First-principles data

PdPbF$_{6}$ (R$\bar{3}$, rhombohedral) by AM05 -> effective mass of electrons 1.37 m_0
Ga$_{2}$Al$_{2}$N$_{3}$P (Pmm2, orthorhombic) by HSE06 (remark: doubtful: it includes the strain energy of another functional's geometry) -> enthalpy of formation -0.7 eV per atom
SrPtZnAl$_{2}$ (I4mm, tetragonal) by r²SCAN -> electrical resistivity at 300 K 19 uOhm cm
CuBC4N4 (P-43m), -2.4% biaxial strain in the (001) plane, other dimensions held by HISS -> calculated direct gap E$_{g}$,dir 5.722 eV